| Crystal | Symmetry | observed | Theory | Remark | Result |
|---|---|---|---|---|---|
| Sb2Se3 | R-3c | Sb2Se3 (orthorhombic, Pnma): formation enthalpy = -127.6 kJ/mol (298 K) | r2SCAN+rVV10 | doubtful: it includes the strain energy of another functional's geometry | enthalpy of formation -0.17 eV per atom |
| MgSn2As2 | R-3m | - | LDA (VWN) | - | computed band gap 0.00 eV |